low-density a-InGaZnO4 (ρ = 4.75 g/cm³), In atom (bonded to 5 O at 2.05 to 2.29 Å), pristine, quenched model 6; r2SCAN with semicore states (remark: such values missed their lab check, which had only other elements; a learned potential made the glass); QCC C_Q for In-115: 287 MHz
TiF3 adsorbed on the Al-terminated (110) surface of γ-TiAl; detailed balance with unit sticking on optB88-vdW//rev-vdW-DF2 (remark: the same calculation in rev-vdW-DF2 missed its lab check on binding energies); lg(k_des/s⁻¹) at T = 200 °C: -10.2; lg(k_des/s⁻¹) at T = 300 °C: -5.3; lg(k_des/s⁻¹) at T = 400 °C: -1.8
the reaction CHCHCHC* → CCHCHC* + H* on Si-terminated C49-TiSi2(021) (axes a < c < b); RPBE//rev-vdW-DF2 (remark: not checked against measurements); reaction energy at infinite separation of the adsorbed species: -0.06 eV
perovskite phase of SrSnO3, monodomain (110) epilayer at 0 K, +2% equibiaxial strain, Pnma, pseudocubic a ≤ b, fixed-strain boundary conditions; GGA-PBEsol (remark: not checked against measurements); smallest principal value of the zero-frequency dielectric tensor: 16.5; intermediate principal component of the diagonalized static dielectric tensor: 17.3; static dielectric constant εs (largest principal component): 20.9
C40 VSi2 (P6222); LAK (remark: not checked against measurements); ballistic conductance per unit area across the (0001) plane: 0.392 ×10¹⁵ S/m²; ballistic conductance per unit area across the (10-10) plane: 0.395 ×10¹⁵ S/m²; ballistic conductance per unit area across the (11-20) plane: 0.399 ×10¹⁵ S/m²; ballistic conductance per unit area across the (10-11) plane: 0.427 ×10¹⁵ S/m²; ⟨G/A⟩ in the ballistic limit, averaged over all plane normals: 0.417 ×10¹⁵ S/m²
atomic F adsorbed on diamond(100)-(2×1), with one H on each dimer atom, coverage 0.99 per nm², reacted: HF (with H from the surface, unbound); ωB97M-V//r2SCAN+rVV10 (remark: not checked against measurements); adsorption energy with surface reaction, referenced to the gas-phase molecule (exothermic negative): -1.63 eV; reactive adsorption energy (against half a free F2 molecule): -0.81 eV
monoclinic HfO2 (P21/c), W on Hf's site next to interstitial O, charge 0, atom: Hf with 8 O at 2.05 to 2.34 Å, 2.2 Å from the defect; r²SCAN; QTAIM atomic charge of Hf in the ground state: 2.67 e; Δq_Bader(Hf) relative to the pristine bulk: 0.02 e
gas-phase dissociative ionization e⁻ + TeH(SiMe3) → TeH⁺ + SiMe3 + 2 e⁻; CCSD(T)//ωB97X-D3(BJ) (remark: not checked against measurements); thermodynamic threshold (T = 0 K): 11.88 eV
gas-phase dissociative ionization e⁻ + BMe(NH2)2 → B(NH2)2 + CH3⁺ + 2 e⁻; B2GP-PLYP-D3(BJ)//ωB97X-D3(BJ) (remark: not checked against measurements); thermodynamic threshold (T = 0 K): 14.16 eV
SiO2 (amorphous, 4.1 surface OH per nm²), surface Si atom (bonded to 3 O, and to F of the adsorbate; 1.7 Å below the adsorbate-free surface's top heavy atom) beside reacted F2 (split into F (on Si) and FHO (with OH from the slab, with no bond to the surface)), at a coverage of 0.69/nm²; PBEsol ΔSCF on r2SCAN+rVV10 geometries (remark: its lab check passed, but had no case like this; one small patch, and a learned potential made the glass; the surface is metastable, as it has a lower form; other products may be lower); Si 2p3/2 binding energy (referenced to the vacuum level of the adsorbate-free surface, calibrated to one measured line): 108.87 eV; Si 2p3/2 chemical shift referenced to the substrate's own Si 2p3/2 line: 0.29 eV
the reaction WOBr2* → WOBr* + Br* on W(110); optB88-vdW//rev-vdW-DF2 (remark: this method puts whole depositions too far uphill); reaction energy at infinite separation of the adsorbed species: -1.01 eV
Si2Cl6 adsorbate on the clean (110) surface of molybdenum, molecularly adsorbed at 0.89 per nm²; vdW-DF2 (remark: the same calculation in r2SCAN+rVV10 missed its lab check; at best metastable, as a reacted form is lower in r2SCAN+rVV10); Ead (negative values indicate attraction to the surface): -0.49 eV
the reaction RuF4* → RuF3* + F* on Al-terminated RuAl(100) precovered with 11.2 F per nm², 1.07 nm² cell; r2SCAN+rVV10//rev-vdW-DF2 (remark: the same calculation in rev-vdW-DF2 missed its lab check on clean surfaces' barriers; the surface itself rearranges; the layer rearranges into a higher form than its reference, and a lower one may exist; may include the slab's own magnetism; the top lies below the separated reactants or products); transition-state energy relative to the adsorbed reactant: 0.77 eV; transition-state energy relative to the separately adsorbed products: -0.13 eV
Si(100)-(2×1), with one OH and one H on each dimer, and every OH on the same side of the row, N atom (bonded to 2 C and Ta; N-C 1.45 to 1.46 Å, N-Ta 1.98 Å) of intact adsorbed Ta(NMe2)5, coverage 0.85 per nm²; PBEsol ΔSCF on r2SCAN+rVV10 geometries (remark: its lab check passed, but had no case like this); N 1s binding energy (referenced to the vacuum level of the adsorbate-free surface, calibrated to one measured line): 402.80 eV
gas-phase negative ion formation via e⁻ + CuFCl → CuF + Cl⁻; B2GP-PLYP-D3(BJ)//ωB97X-D3(BJ) (remark: not checked against measurements); thermodynamic threshold (T = 0 K): -1.15 eV
aqueous reaction H3PO4 + H9N3O2Si3 (SMILES O[Si]1(O)N[SiH2]N[SiH2]N1) → Si(OH)2(OP(O)(OH)2)(NHSiH2NHSiH2NH2), 1 M undissociated species in pure water, implicit solvent only; ωB97M-V/SMD//B3LYP-D4 (remark: checked against only a few measurements); G(products) − G(reactants) at 25 °C: -59.0 kJ mol⁻¹; reaction electronic energy: -124.4 kJ mol⁻¹
native oxide of tungsten, modeled as amorphous WO3 with 4.1 OH per nm², reaction Mo(C6H6)2 → Mo(C6H6)* + C6H6, supercell area 1.46 nm², p_gas = 10 Pa; transition-state theory on r2SCAN+rVV10 (remark: this method missed its lab check on sticking probabilities; a lower path may exist; an electron probably moves on adsorption; an upper limit; from a constrained structure, not a true saddle; may be too low, as electrons probably enter the slab's coarsely sampled conduction band; one patch of a glass that a learned potential made; the adsorbed molecule is an ion; with estimated vibrations); Arrhenius parameter Ea for the rate constant from the adsorbed state at 250 °C: 1.22 eV; log10(A / s⁻¹) for the reaction from the adsorbed state at 250 °C: 12.3; log10 k_fwd (k_fwd in s⁻¹, adsorbed reactant) at 250 °C: 0.5
bare (0001)-oriented α-Al2O3 substrate, ordered monolayer of the phosphonic acid C4H11O3P (R-PO(OH)2 → RPO3H* + H*, R = butyl, H* on a surface anion), 2.56 × 10¹⁴ molecules/cm², 1 per cell; rev-vdW-DF2 (remark: not checked against measurements; protons moved, so the layer isn't quite the equation's product; includes a rearrangement of the surface); energy change per molecule on reaction of the gas with the uncoated surface (negative if energy is released): -4.59 eV; ΔE_rxn per unit area (vs uncoated surface + gas, negative if exothermic): -11.7 eV/nm²
cubic In2O3, F_O defect, in the q = +1 charge state; GGA-PBEsol; distance between F and its 4th closest In neighbour: 2.43 Å; k_stretch(F–In) for the 4th nearest In: 0.4 eV/Å²
SiH4 oxidative addition at Ir(Me-amd)(CO) forming IrH(Me-amd)(SiH3)(CO) in the gas phase, Me-amd: N,N'-dimethylacetamidinate; collision theory for hard spheres 5 Å across (remark: not checked against measurements; no saddle was found, and the real rate may be far lower; may be far slower at low pressure); common logarithm of an upper bound on the second-order rate coefficient in cm³ molecule⁻¹ s⁻¹ at 100 °C in the infinite-pressure limit: -9.4; common logarithm of an upper bound on the second-order rate coefficient in cm³ molecule⁻¹ s⁻¹ at 200 °C in the infinite-pressure limit: -9.3; common logarithm of an upper bound on the second-order rate coefficient in cm³ molecule⁻¹ s⁻¹ at 300 °C in the infinite-pressure limit: -9.3; common logarithm of an upper bound on the second-order rate coefficient in cm³ molecule⁻¹ s⁻¹ at 400 °C in the infinite-pressure limit: -9.3
amorphous In-Ga-Zn-O (In:Ga:Zn = 1:3:6), Zn atom (bonded to 4 O; to 5 O without the defect; 2.55 Å from the defect) at an O vacancy (charge +2; the missing O was bonded to 2 Ga and 2 Zn; nearest metals Zn at 2.4 Å, Ga at 2.4 Å, Zn at 2.5 Å, Ga at 3.0 Å and Zn at 3.1 Å); r²SCAN (remark: not checked against measurements; a learned potential made the glass; without the cell's charged background, about 0.2 eV higher per unit of positive charge; with the core hole its sign may differ); Zn 1s binding energy shift in the initial-state approximation, relative to the Zn mean in the pristine film: -0.11 eV; initial-state Zn 1s core-level binding energy shift relative to the same atom in the defect-free structure: 0.24 eV
NbSi2 (P6222), free-standing 0.48 nm diameter [2-1-10] nanowire, 6 atoms/cell, cell formula Nb2Si4, 300 K, I ∥ wire axis; PBEsol + non-self-consistent spin-orbit coupling on rescaled r2SCAN geometries (remark: not checked against measurements; partly reconstructed from the ideal cut); conductance in the ballistic limit (Fermi energy shifted by -0.2 eV): 0.996 G₀; conductance in the ballistic limit (Fermi energy shifted by -0.1 eV): 0.863 G₀; conductance in the ballistic limit (Fermi energy shifted by +0.1 eV): 1.78 G₀; conductance in the ballistic limit (Fermi energy shifted by +0.2 eV): 2.96 G₀
oxidation of GeH2(OH)–SnH3 (GeSn model cluster) at the Ge–Sn bond by CH3COOOH(aq), +3 explicit H2O, 1 M etchant, 1-step oxidation; PBE0-D3(BJ)/SMD//B3LYP-D4 (remark: this method missed its lab check; the change with temperature is unreliable; B3LYP-D4 and ωB97M-V disagree, so the saddle may be misplaced); log10 of the per-bond transition state theory rate in s⁻¹ at 80 °C in 1 M etchant: -3.7
clean (0001) surface of ruthenium, reaction RuO4 → RuO4* (between the inhibitors) at a full inhibitor layer of butylphosphonic acid (bound by BuPO3H2 → PC4H10O3* + ½ H2; 5.7 per nm²), less one molecule per cell,, surface cell area 1.57 nm²; rev-vdW-DF2//r2SCAN+rVV10 (remark: not checked against measurements; other bonds change too; the adsorbed precursor is ionized, so this holds only at about one per cell; the reference layer relaxed to a lower form; the top may be a constrained point on the way into the layer); activation barrier relative to the adsorbed state: 0.22 eV
rock-salt LuS, no grain boundaries, completely diffuse surface scattering, orientation average; PBEsol + a Boltzmann size-effect model (remark: not checked against measurements; its bulk resistivity comes from a calculation that missed its lab check); 295 K resistivity of a 5 nm-thick film: 28.2 uOhm cm; 295 K resistivity of a 10 nm-thick film: 23.4 uOhm cm; 295 K resistivity of a 20 nm-thick film: 21.1 uOhm cm; 295 K resistivity of a 50 nm-thick film: 19.9 uOhm cm
short-circuited CoSi2(111)/GaN(0001)/CoSi2(111) capacitor with a wurtzite film and Si-terminated electrodes, 8 cation planes thick, fluorite-type CoSi2 strained to fit the film, abrupt single-domain model, at the interface that the polarization points away from; r2SCAN+rVV10 (remark: not checked against measurements; an electrode reconstructed); area-normalised count of contacts from film nitrogen to electrode silicon: 8.6 per nm²; minimum N(film)–Si(electrode) interatomic distance d_min: 1.83 Å; average contact length d_avg from nitrogen in the film to silicon in the electrode: 1.84 Å; area-normalised count of contacts from film nitrogen to electrode cobalt: 2.9 per nm²; minimum N(film)–Co(electrode) interatomic distance d_min: 2.03 Å; average contact length d_avg from nitrogen in the film to cobalt in the electrode: 2.03 Å
V2H (C2/m); RPBE//rev-vdW-DF2 (remark: not checked against measurements); ΔHf: -0.1 eV/atom
bond cleavage in adsorbed AlH2(N(CH3)3) yielding the adsorbates AlH2 and N(CH3)3 on aluminum-terminated Al3Ti(110); harmonic transition-state theory on r2SCAN+rVV10//rev-vdW-DF2 (remark: the same calculation in rev-vdW-DF2 missed its lab check on barriers); log10 kf(200 °C) in s⁻¹: 5.8; log10 kf(300 °C) in s⁻¹: 7.1; log10 kf(400 °C) in s⁻¹: 8.1; 300 °C reverse rate constant per site at unit coverages, log10(k/s⁻¹): 8.0
amorphous ternary oxide containing indium and zinc in a mole ratio of 5 to 1, In atom (bonded to 6 O; 3.13 Å from the defect) at interstitial H (charge +1; as a hydroxyl; nearest metals In at 2.6 Å, In at 2.7 Å, In at 2.7 Å, In at 2.8 Å and In at 3.0 Å); r²SCAN (remark: such values missed their lab check, which had only other elements; a learned potential made the glass); QCC C_Q for In-115: 342 MHz; asymmetry ηQ of the quadrupole coupling tensor: 0.26
neutral complex [Cu(HS)(H2O)] in water, linear, singlet; ligand, in any protonation state: sulfide; B3LYP-D4/C-PCM with no outer waters; bond length from Cu to HS: 2.159 Å; bond length R(Cu–OH₂): 1.956 Å
calcium- and silicon-codoped wurtzite Al0.75Sc0.25N, with 4.17% and 4.17% of cation sites occupied, respectively, cell and ions relaxed to zero stress, single Al32Sc12Si2Ca2N48 SQS cell; DFT-LDA (remark: the same calculation in HSE06 missed its lab check); calculated bandgap energy (counting any defect levels): 2.9 eV
Si(OH)3-N(SiH3)2 + H2SO4 reaction in water (Si–N bond breaking, silicon nitride cluster model), associative mechanism, 3 additional explicit waters, preformed etchant complex at 1 mol/L; r2SCAN-D4/SMD//B3LYP-D4 (remark: this method missed its lab check; the change with temperature is unreliable; ωB97M-V's Si-N barriers are far below those from measured etch rates); base-10 logarithm of the per-bond Eyring rate in s⁻¹ at 80 °C and a pre-associated etchant concentration of 1 mol L⁻¹: 4.4; base-10 logarithm of the per-bond Eyring rate in s⁻¹ at 160 °C and a pre-associated etchant concentration of 1 mol L⁻¹: 4.1